Calculated properties

crystal	space group	case	theory	result
PdAlF$_7$	#14	-	r²SCAN+rVV10	formation energy -2.47 eV per atom
LiCdAlTe$_3$	#21	-	r²SCAN+rVV10	shear modulus 14 GPa; elastic modulus 38 GPa
ZnHfO$_3$	#167	(10$\bar{1}$4) facet	r2SCAN	surface energy 1.38 J m⁻²
Mg2HfZrO6	R3	F on O's site	the study of a defect in HSE06 (with r²SCAN's lattice and size correction)	dopant donor level below the CBM (HSE06) 0.76 eV; defect acceptor charge transition level (CTL) relative to E$_V$ from the HSE06 hybrid functional 6.39 eV; deepest defect level from the nearest band edge (HSE06) 0.76 eV